Formula & Case & Functional & Remark & Result \\
\hline
Si-Si bond rupture of SiH2-Si under attack by OH⁻ (with N(CH3)4⁺) in aqueous solution, on an edge of a ten-atom cage of silicon with H caps, as on a (100) face (cluster model) & extra explicit H2O: 3, etchant: 1 mol/L, preassociated, mechanism: associative & PBE0-D3(BJ)/SMD//B3LYP-D4 & this method missed its lab check & G(reactant complex) − G(separated reactants) at 25 °C 22.5 kJ/mol; Gibbs free energy of the first transition state (Si-O bond formation) relative to the separated reactants at 25 °C 45.0 kJ/mol; Gibbs free energy of the first intermediate (adduct) relative to the separated reactants at 25 °C 14.2 kJ/mol; G_rel of intermediate 2 after bond scission and attachment of a new group to the center (25 °C, reference: separated reactants) 12.3 kJ/mol; ΔG(TS3, H transfer) vs. separated reactants at 25 °C 25.4 kJ/mol; G_rel of the product complex (25 °C, reference: infinitely separated reactants) -36.9 kJ/mol \\
Si–Si bond cleavage in the silicon cluster model SiH(SiH3)F-SiH3 by OH⁻ in the presence of N(CH3)4⁺ in aqueous solution & extra explicit H2O: 3, etchant: 1 mol/L, preassociated, mechanism: associative & LC-ωPBE-D3(BJ)/SMD//B3LYP-D4 & this method missed its lab check & G(reactant complex) − G(separated reactants) at 25 °C 31.7 kJ/mol; Gibbs free energy of the intermediate (adduct) relative to the separated reactants at 25 °C -22.3 kJ/mol; relative Gibbs free energy of transition state 2 at 25 °C (Si–Si bond cleavage and H transfer, separated reactants taken as zero) 23.1 kJ/mol; G_rel of the product complex (25 °C, reference: infinitely separated reactants) -106.5 kJ/mol \\
Si–Si oxidation by HO2⁻(aq) in silicon modeled as the SiH2(SiH3)-SiH3 cluster & with 2 extra water molecules treated explicitly, 1 mol L⁻¹ etchant, oxidation via a multistep mechanism & PBE0-D3(BJ)/SMD//B3LYP-D4 & this method missed its lab check & G(reactant complex) − G(separated reactants) at 25 °C 34.2 kJ/mol; ΔG (separated reactants → intermediate, bond uncleaved, T = 25 °C) 27.0 kJ/mol; G(TS2) − G(separated reactants) for Si–O bond making, Si–Si and O–O bond breaking and H transfer at 25 °C 51.3 kJ/mol; G_rel of the product complex (25 °C, reference: infinitely separated reactants) -469.9 kJ/mol \\
aqueous Cd(OH)(H2O)2-SH + HF reaction (Cd–S cleavage, CdS cluster model) & with 3 extra explicit water molecules and 1 M etchant, route where the new group first attaches to the metal & ωB97M-V/SMD//B3LYP-D4 & this method missed its lab check; includes the metal's uptake of water; the metal may hold too few waters & G(reactant complex) − G(separated reactants) at 25 °C -41.2 kJ/mol; Gibbs free energy of the first transition state (Cd-F bond formation) relative to the separated reactants at 25 °C -29.0 kJ/mol; ΔG of the intermediate vs. separated reactants (bond intact, new ligand other than H2O on the metal, 25 °C) -39.5 kJ/mol; G(TS2) − G(separated reactants) for the Cd–S bond-breaking step at 25 °C 22.8 kJ/mol; G_rel of the product complex (25 °C, reference: infinitely separated reactants) 11.9 kJ/mol \\
Ti-N scission by OH⁻ at an oxidized Ti nitride surface (aqueous, cluster model TiF3-NHTi(OH)3) & microsolvated by 3 additional H2O, c(etchant) = 1 mol/L, bond hydrolysis & ωB97M-V/SMD//B3LYP-D4 & this method missed its lab check; includes the metal's uptake of water; the metal may hold too few waters; forms with a further bridge, which can be much lower, were left out & G(reactant complex) − G(separated reactants) at 25 °C -147.5 kJ/mol; G_rel of the product complex (25 °C, reference: infinitely separated reactants) -193.1 kJ/mol \\
oxidation of the Si–Ge bond in the SiGe cluster model SiH3-GeH3 by ClO⁻ in water & microsolvated by 3 additional waters, 1 mol/L etchant, concerted oxidation & r2SCAN-D4/SMD//B3LYP-D4 & this method missed its lab check & G(reactant complex) − G(separated reactants) at 25 °C 26.3 kJ/mol; Gibbs energy of the transition state relative to the separated reactants (Si-O forms, Ge-O forms, Si-Ge breaks and O-Cl breaks, 25 °C) 31.8 kJ/mol; G_rel of the product complex (25 °C, reference: infinitely separated reactants) -373.0 kJ/mol \\
Si-O bond cleavage in Si(CH2OH)(OH)2-OSiH3 by HF2⁻ in water (cluster model of a low-k film or silane monolayer) & 3 additional explicit water molecules, 1 M etchant, associative mechanism & LC-ωPBE-D3(BJ)/SMD//B3LYP-D4 & this method missed its lab check & G(reactant complex) − G(separated reactants) at 25 °C 15.8 kJ/mol; Gibbs free energy of the first transition state (Si-F bond formation) relative to the separated reactants at 25 °C 47.1 kJ/mol; Gibbs free energy of the intermediate (adduct) relative to the separated reactants at 25 °C 33.2 kJ/mol; relative Gibbs energy of TS2 (Si-O cleavage and H transfer, 25 °C, separated reactants = 0) 48.9 kJ/mol; G_rel of the product complex (25 °C, reference: infinitely separated reactants) 22.7 kJ/mol \\
Si-O bond-breaking step in wet etching of Al silicate by aqueous HF (cluster model SiF3-OAl(OH)2(H2O)) & 3 additional explicit water molecules, 1 M etchant, associative mechanism & PBE0-D3(BJ)/SMD//B3LYP-D4 & this method missed its lab check; includes the metal's uptake of water; the metal may hold too few waters; forms with a further bridge, which can be much lower, were left out & G(reactant complex) − G(separated reactants) at 25 °C -24.4 kJ/mol; Gibbs free energy of the first transition state (Si-F bond formation) relative to the separated reactants at 25 °C 12.0 kJ/mol; Gibbs free energy of the first intermediate (adduct) relative to the separated reactants at 25 °C -11.1 kJ/mol; G_rel of the 2nd TS (H transfer, 25 °C, reference: reactants at infinite separation) -8.9 kJ/mol; G(INT2, adduct) − G(separated reactants) at 25 °C -11.6 kJ/mol; Gibbs energy ΔG of transition state 3 (silicon–oxygen bond formation) at 25 °C with respect to the reactants at infinite separation 21.1 kJ/mol \\